First-principles data

Within HSE06, a germanium atom occupying an antimony lattice site (Ge_Sb) in TiPd2Sb in No. 123 (1 in 8) is found to have a substitution energy of 0.26 eV. Within PBEsol, Ge substituting for W in BaWO4 in C2/c (1 in 4) is found to have a substitution energy of 7.10 eV.